Simulation summary

Calculations on Ba2SnO3 (P21/c) with DFT-r2SCAN yield a calculated least direct gap of 2.44 eV.
Calculations on FeScSe3 (Ibam) with r²SCAN+rVV10 yield a net moment of 0.0 μB per atom.
With DFT-r2SCAN, we obtain for Sr5GeAs2 (P-1) a net moment of 0.0 μB per atom.
Calculations on Au2VSb (Pmmn) with r²SCAN+rVV10 yield a net moment of 0.0 μB per atom.
Calculations on β-MoGe2 with DFT-r2SCAN yield an energy of formation of -0.1 eV per atom.
With HSE06+D3, we obtain for BaCuO2 (C2) a calculated band gap of 2.5 eV.
With DFT-r2SCAN, we obtain for MnRuGa6 (Pmn21) a volume of 17 Å³ per atom.
With DFT-r2SCAN, we obtain for Ti2Zn3Si (Pbam) an energy of formation of -0.3 eV per atom.
With DFT-r2SCAN, we obtain for Y2ReFe3 (P63/mmc) an energy of formation of 0.0 eV per atom.
Calculations on GeVO4 (Cmmm) (double counting: following, bands: r2scan, kelvin: 600) with r²SCAN+DMFT at 600 K, paramagnetic yield a paramagnet's largest lasting local moment along one axis by DMFT of 0.97 μB and a largest instantaneous local moment along one axis by DMFT of 1.52 μB.
With DFT-HSE06, we obtain for La3Th3PaO13 (R-3) a calculated least direct gap of 5.13 eV.
With DFT-r2SCAN, we obtain for MnCoAs (P-62m) a bulk modulus of 135 GPa.
With r²SCAN+rVV10, we obtain for SeO (Ama2) a density of 4.49 g/cm³, an energy above competing phases of 382 meV/atom, a cohesive energy of 2.96 eV/atom and a states at Fermi level of 0.05 per eV per atom.
With r²SCAN+rVV10, we obtain for LaAgMgSe3 (Pnma) a density of 5.84 g/cm³, an energy above competing phases of 97 meV/atom and a cohesive energy of 4.30 eV/atom.
Calculations on Fe23O33 (C2/m) with r²SCAN+U yield a density of 4.50 g/cm³ and an energy above competing phases of 45 meV/atom.
With DFT-r2SCAN, we obtain for Hf2B (C2/m) a volume of 16 Å³ per atom.
With DFT-HSE06, we obtain for Cs2MgGe4 (Imm2) an energy of formation of -0.1 eV per atom.
Calculations on NiTiB6N6F6 (P312) with r²SCAN+rVV10 yield a density of 3.02 g/cm³, an energy above competing phases of 42 meV/atom and a cohesive energy of 6.16 eV/atom.
With r²SCAN+U, we obtain for PbNi2TiO6 (R3) a largest atomic moment of 1.68 μB, a magnetisation of 0.00 T and a lead of parallel spins over the best other order of -23 meV per magnetic atom.
With DFT-r2SCAN, we obtain for anti-Ruddlesden-Popper Ba4Sb2O an energy of formation of -1.8 eV per atom.
With DFT-r2SCAN, we obtain for CoNi4Rh6Be4Al (P4/mmm) an energy of formation of -0.4 eV per atom.
With r²SCAN+U, we obtain for Ni2NbO5 (Pbcn) a net moment of 0.0 μB per atom.
Calculations on rock-salt ScAs (Fm-3m) with a learned potential, Reuss's bound at 300 K, on a structure that the potential relaxed and DFT didn't yield a Reuss bulk modulus at 300 K by a learned potential of 93.3 GPa.
With r²SCAN+rVV10, we obtain for a (021)-oriented HgSnSe surface (Cmme) a work function of 4.1 eV.
With r²SCAN+U, we obtain for Lu2NiO5 (P-1) a calculated least direct gap of 0.12 eV.
With DFT-r2SCAN, we obtain for Ba4CoFeN4 (P2_1/m) an energy of formation of -0.6 eV per atom.
With DFT-r2SCAN, we obtain for Ba2FeN2 (C2/m) a largest atomic moment of 2.47 μB, a magnetisation of 0.00 T and a lead of parallel spins over the best other order of -309.9 meV per magnetic atom.
With DFT-HSE06, we obtain for Cs5AuSn4 (I-4) a calculated least direct gap of 1.13 eV and a calculated band gap with spin-orbit coupling of 1.04 eV.
Calculations on MnRhO2(SeO3) (Pc) with r²SCAN+U+rVV10 yield an energy of formation of -1.2 eV per atom.
Calculations on TiMo4Ga2 (Pmm2) with DFT-r2SCAN yield an energy of formation of -0.3 eV per atom.
Calculations on Cu2TaO4 (Cc) with r²SCAN+rVV10 yield a net moment of 0.0 μB per atom.
With DFT-r2SCAN, we obtain for Ag3VO4 (Pnma) a density of 5.99 g/cm³ and an energy above competing phases of 36 meV/atom.